According to HSE06-D3(BJ)//r2SCAN+rVV10, the reaction Ge* + NbF5(g) → [1 Nb in Ge's place, with 1 F adsorbed]* + GeF4(g) at a top Ge atom (originally bonded to 5 O) on GeO2 (rutile, P4₂/mnm, clean (110) surface) (A = 1.43 nm² per surface cell) (remark: not checked against measurements; sensitive to the slab's thickness) has a reaction energy of the conversion of -0.47 eV.
According to RPBE//r2SCAN+rVV10, the reaction Cu* + MoF6(g) → [1 Mo in Cu's place, with 5 F adsorbed]* + CuF(g) at a top Cu atom (originally bonded to 1 O) on bare Cu2O(111) (1.24 nm² cell) (remark: not checked against measurements; another spin state is close in energy; its electronic state is in doubt; the new atom lies far from the old one's site) has a reaction energy of the conversion of 0.89 eV.
According to ωB97M-V//r2SCAN+rVV10, the reaction Ti* + 2 GaCl3(g) → [2 Ga in Ti's place, with 2 Cl adsorbed]* + TiCl4(g) at a top Ti atom (originally bonded to 5 O) on pristine anatase TiO2(101) (A = 1.55 nm² per surface cell) (remark: not checked against measurements) has a reaction energy of the conversion of -1.09 eV.